* hexagonal Mn₄NiC₂As in P6̄m2, No. 187: DFT (PBEsol) magnetization M 1.04 μB/atom
* NdPd2Sn2 in I4/mmm, -1% uniaxial strain along [100]: MACE-MPA-0 (machine-learned potential) volume per atom 23.0 Å^3/atom
* Mn3FePt4 in P4/mmm: r2SCAN meta-GGA (remark: not the ground state) elastic modulus C13 151.4 GPa, elastic modulus C33 260.8 GPa, elastic modulus C44 101.3 GPa, largest on-site spin moment 4.158 Bohr magnetons, ν_VRH 0.310, aggregate compressional wave velocity V_P 4.539 km s⁻¹
* orthorhombic BeCu₂SiSe₄ in Pmm2, No. 25: DFT (PBEsol) (remark: doubtful: it relaxed to a cell whose proportions differ from the given one's by over 8%) volume per atom 19.6 Å^3/atom
* orthorhombic Mg₃MoN₃ in Cmcm, No. 63, (001)-plane biaxial strain: +1.6%: rSCAN DOS within ~0.4 eV of E_F 0.103 states/eV per atom
* rhombohedral CdAl₂O₄ in R3m, No. 160: DFT-LDA harmonic mean of the directional hole effective masses 4.612 mₑ
* orthorhombic ordered TlGaSe₁.₅S₀.₅ in Fmm2, No. 42: PET-MAD-S 1.6 (machine-learned potential) (remark: without LO-TO splitting) highest phonon wavenumber at q = 0 (without LO–TO splitting) 334 cm^-1
* monoclinic PdNi₃ in C2/m, No. 12, without spin polarization: r2SCAN meta-GGA DOS within ~0.2 eV of E_F 2.736 states/eV per atom, mean carrier speed at the Fermi energy 1.794 10⁵ m/s
* Pt5Cu in P-62m, +5.4% shear strain between [0001] and [1-100]: HSEsol DOS within ~0.2 eV of E_F 1.150 states/eV per atom, energy relative to the unstrained structure 5.014 meV per atom, shearing stress 1.861 GPa
* ReCl6 in P-31m: DFT-LDA DOS within ~0.2 eV of E_F 0.776 states/eV per atom, largest on-site spin moment 0.000 Bohr magnetons
* C6F8O4 in P-1, +1.5% uniaxial strain along [100]: HSE06+D3 maximum distance from O to its first-shell neighbors 1.382 Å
* rhombohedral RuAgF₆ in R3̄, No. 148, -1.2% uniaxial strain parallel to [0001]: r2SCAN meta-GGA magnetization M 0.38 μB/atom